| Compound | Case | Theory | Remark | Shortest C-H bond distance [Å] | Longest C-H bond distance [Å] | C-N bond distance [Å] | Height h above the top non-H atom of the adsorbate-free slab [Å] |
|---|---|---|---|---|---|---|---|
| pristine Mo(110) | C atom (in C8H24N4Ta; bonded to 3 H and N; one of 8 alike) of the adsorbed product of the step Ta(NMe2)5 → Ta(NMe2)4* + NMe2*, coverage 0.89 per nm² | r2SCAN+rVV10 | the product may have lower forms | 1.09 | 1.10 | 1.45 | 5.3 |